Calculated properties

formula; symmetry; case; theory; conduction band minimum below the vacuum level [eV]
Bi2O2Se (100) surface; C2/c, No. 15; 12.4 Å thick film; r2SCAN+D4; 2.8
In2SSe2; C2/m, No. 12; two-dimensional structure, thickness 1 layer; TM; 4.4